When the dissociation of [Ru(H2O)6]³⁺ into [Ru(OH)(H2O)5]²⁺ and H⁺ in water is calculated with r2SCAN-D4/SMD//B3LYP-D4 with 12 explicit outer waters (remark: the same calculation in ωB97M-V/SMD missed its lab check; the method's mean absolute error on like measurements is 2.6 log units), the pKa at 25 °C is -2.1.
We ran ωB97M-V/C-PCM//B3LYP-D4 with no outer waters and a literature proton hydration energy on the aqueous equilibrium [Si(C2H3O2)(OH)4]⁻ ⇌ [SiO2(C2H3O2)(OH)]²⁻ + H2O + H⁺ (ligand, in any protonation state: acetate) (remark: the same calculation in ωB97M-V/SMD missed its lab check) and found that its pKa at 25 °C is 30.1.
We ran ωB97M-V/C-PCM//B3LYP-D4 with no outer waters and a literature proton hydration energy on the loss of H⁺ from [Mn(OH)2(H2O)4]⁺ to give [Mn(OH)3(H2O)3] in water (remark: the same calculation in ωB97M-V/SMD missed its lab check) and found that its pKa at 25 °C is 2.5.
We ran PBE0-D3(BJ)/SMD//B3LYP-D4 with 12 explicit outer waters on the aqueous equilibrium [WO(C2O4)(OH)2(H2O)] ⇌ [WO2(C2O4)(OH)(H2O)]⁻ + H⁺ (ligand, in any protonation state: oxalate) (remark: the same calculation in ωB97M-V/SMD missed its lab check; the method's mean absolute error on like measurements is 2.2 log units; a species often fell apart among outer waters; a structure keeps a stray imaginary mode) and found that its pKa at 25 °C is -2.9.
We ran ωB97M-V/C-PCM//B3LYP-D4 with no outer waters and a literature proton hydration energy on [Zn(C2H3O2)(H2O)5]⁺ = [Zn(C2H3O2)(OH)(H2O)3] + H2O + H⁺ (aqueous) (ligand, in any protonation state: acetate) (remark: the same calculation in ωB97M-V/SMD missed its lab check) and found that its pKa at 25 °C is 8.2.
When the aqueous equilibrium [MoO2(C2O4)(OH)(H2O)]⁻ ⇌ [MoO3(C2O4)]²⁻ + H2O + H⁺ (ligand, in any protonation state: oxalate) is calculated with ωB97M-V/C-PCM//B3LYP-D4 with no outer waters and a literature proton hydration energy (remark: the same calculation in ωB97M-V/SMD missed its lab check), the pKa at 25 °C is 6.1.
We ran LC-ωPBE-D3(BJ)/SMD//B3LYP-D4 with no outer waters and a literature proton hydration energy on the dissociation C3H4N2 ⇌ C3H3N2⁻ + H⁺ in water (ligand, in any protonation state: pyrazole) (remark: the same calculation in ωB97M-V/SMD missed its lab check; the method's mean absolute error on like measurements is 3.8 log units) and found that its pKa at 25 °C is 22.3.
When the aqueous equilibrium [Ni(C2H4NO2)(H2O)4]⁺ ⇌ [Ni(C2H4NO2)(OH)(H2O)3] + H⁺ (ligand, in any protonation state: glycinate) is calculated with r2SCAN-D4/SMD//B3LYP-D4 with no outer waters and a literature proton hydration energy (remark: the same calculation in ωB97M-V/SMD missed its lab check; the method's mean absolute error on like measurements is 4.0 log units), the pKa at 25 °C is 13.6.
We ran ωB97M-V/SMD//B3LYP-D4 with 12 explicit outer waters on the reaction [TaO(C2H4NO2)(OH)2(H2O)](aq) ⇌ [TaO(C2H4NO2)(OH)3]⁻(aq) + H⁺(aq) (ligand, in any protonation state: glycinate) (remark: this method missed its lab check; the method's mean absolute error on like measurements is 1.6 log units) and found that its pKa at 25 °C is 6.4 and its standard Gibbs energy of reaction at 25 °C is 36.6 kJ/mol.
We ran r2SCAN-D4/SMD//B3LYP-D4 with 12 explicit outer waters on the dissociation of [Sr(NH3)(H2O)8]²⁺ into [Sr(NH3)(OH)(H2O)5]⁺, H⁺ and 2 H2O in water (remark: the same calculation in ωB97M-V/SMD missed its lab check; the method's mean absolute error on like measurements is 2.6 log units) and found that its pKa at 25 °C is 10.3.
We ran ωB97M-V/C-PCM//B3LYP-D4 with no outer waters and a literature proton hydration energy on the uptake of one H2O molecule by [Ge(C4H4O6)(OH)2(H2O)](aq) yielding [Ge(C4H4O6)(OH)3(H2O)]⁻(aq) plus H⁺(aq) (ligand, in any protonation state: L-tartrate) (remark: the same calculation in ωB97M-V/SMD missed its lab check) and found that its pKa at 25 °C is -1.8.
When the aqueous-phase deprotonation step [SnCl2(H2O)2] → [SnCl2(OH)]⁻ + H2O + H⁺ is calculated with PBE0-D3(BJ)/SMD//B3LYP-D4 with no outer waters and a literature proton hydration energy (remark: the same calculation in ωB97M-V/SMD missed its lab check; the method's mean absolute error on like measurements is 4.1 log units), the pKa at 25 °C is 4.6.